Simulation summary

BiSeBr (P6₃mc, #186)
functional: HSE12
theoretical bandgap energy: 2.16 eV
measured: BiSeBr (Pnma): optical gap = 1.54 eV (light polarised E perpendicular to c)

Rh-Pd-Pt compound RhPd₆Pt₂ (Immm, #71)
functional: r²SCAN
DOS within ~0.4 eV of EF: 1.661 states/eV per atom
enthalpy of mixing ΔH_mix from the I4/mmm end members RhPt₈ and RhPd₈: -11.65 meV atom⁻¹

AuGaS₂ (gold gallium sulfide) (Cc, #9)
functional: HISS
theoretical bandgap energy: 2.62 eV

Ba₂FeTaO₆ (barium iron tantalum oxide) (Fm3̄m, #225), neutral Fe on the Ta site (Fe_Ta), 40 atoms per supercell
functional: LDA
remark: not the ground state; doubtful: the moment doesn't fit the electron count, so bands are partly filled on this k-mesh
total spin magnetic moment of the cell: 22.15 μ_B
largest on-site spin moment: 3.901 μ_B

Sc₃As₂S (C2/m, #12)
functional: GGA-PBEsol
bulk modulus: 97 GPa

Pt₄GeSi (P4/mmm, #123), neutral Si monovacancy (V_Si), 24 atoms per supercell
functional: LDA
DOS within ~0.4 eV of EF: 0.348 states/eV per atom

MgCd₄Zn₃S₈ (magnesium cadmium zinc sulfide) (Pm, #6), neutral S monovacancy (V_S) (site 5 of 8), 32 atoms per supercell
functional: r²SCAN
avg. 1NN radial relaxation around the defect (+ outward, − inward): -0.451 Å
greatest distance moved by any host atom: 0.507 Å

BaGeP₂ (I4̄2d, #122)
functional: MACE-MPA-0 (machine-learned potential)
elastic stiffness c44: 15.68 GPa
Poisson's ratio νH in the Hill approximation: 0.330
aggregate compressional wave velocity VP: 4.271 km/s
shear sound speed (polycrystalline): 2.152 km/s
Debye temperature from elastic wave velocities: 240.7 K

In₃Se₂S (C2/m, #12), I-on-S substitution (I_S), 1 out of 6
functional: r2SCAN+D3(BJ)
substitution energy: 1.09 eV

Rh-Co-Pt compound Rh₆CoPt₂ (C2/m, #12)
functional: r²SCAN
average volume per atom: 13.9 A^3/atom

SnGe₁₁ (tin germanide) (P1, #1), As-on-Ge substitution (As_Ge) (site 9 of 11), 1 out of 33
functional: r²SCAN
DOS within ~0.4 eV of EF: 0.147 states/eV per atom

Pb2SeO4F2 (C2/c), (110) surface, 8.7 Å film
functional: r2SCAN+rVV10
electron affinity (EA): 2.24 eV

Sr-Au-Ag-Zn compound SrAu₂AgZn₂ (P3̄m1, #164), (112̄0)-oriented surface, 6.7-Å-thick slab
functional: SevenNet-l3i5 (machine-learned potential)
specific surface energy: 0.59 J m⁻²

Ni-Cu compound Ni₇Cu₃ (C2/m, #12)
functional: LDA
net spin moment: 0.30 μB/atom
measured: Cu0.3Ni0.7 (alloy): saturation moment per atom = 0.17 μB (150 K, 23.4 nm thick film, at 4.5 kOe, polarized neutron reflectometry)

zircon-type ScAsO₄ (I4₁/amd, #141)
functional: SCAN
theoretical minimum vertical band gap: 4.415 eV

Hf3B2 (P4/mbm)
functional: GGA-PBEsol
formation energy: -0.50 eV/atom

V-Cu-Al compound VCu₅Al₂ (Pmmm, #47), neutral Cu on the vanadium site (Cu_V), 32 atoms per supercell
functional: r²SCAN
avg. 1NN radial relaxation around the defect (+ outward, − inward): -0.046 Å
greatest distance moved by any host atom: 0.047 Å

WRh3 (Pm-3m), (311) surface, 10.4 Å film
functional: GGA-PBEsol
theoretical bandgap energy: 0.00 eV

TlPbBr₃ (thallium lead bromide) (Cmcm, #63), (110)-oriented surface, 12.4-Å-thick slab
functional: r²SCAN
ionization energy: 6.48 eV

Nb-Mo compound Nb₄Mo, thin (110)-oriented layer, t_film ≈ 10 Å, surface ∥ parent {310}_cubic
functional: r²SCAN
work function Φ: 3.69 eV

CuAlSSe (Cc, #9)
functional: GGA-PBEsol
directionally averaged hole effective mass (harmonic mean): 0.450 m_e
Hill-averaged shear modulus GH: 32.78 GPa
Hill-averaged Young's modulus: 86.74 GPa
Poisson's ratio νH in the Hill approximation: 0.323
aggregate compressional wave velocity VP: 5.418 km/s

Sc₂ZrNiAu₂Al₃ (Amm2, #38)
functional: PET-OMat-S (machine-learned potential)
Hill-averaged shear modulus GH: 38.38 GPa
Hill-averaged Young's modulus: 103.0 GPa
Poisson's ratio νH in the Hill approximation: 0.343
aggregate compressional wave velocity VP: 4.651 km/s
shear sound speed (polycrystalline): 2.276 km/s
Debye temperature from elastic wave velocities: 291.5 K

GaAlSb₂ (gallium aluminum antimonide) (C222, #21), Te-on-Sb substitution (Te_Sb), Te doping level: 6.25%
functional: r²SCAN
a-axis length: 3.189 Å
unit-cell parameter b: 7.684 Å
cell parameter along the c axis: 7.732 Å
⟨d⟩ from the doped site to its 6 NNs: 3.043 Å
relative change in mean atomic volume: 0.878 %

SrCuGe (strontium copper germanide) (P6₃/mmc, #194), neutral Sr interstitial (Srᵢ), 24-atom cell, chemical potentials of the pure elements
functional: HSE06
remark: doubtful: it includes the strain energy of another functional's geometry
defect formation energy: 3.03 eV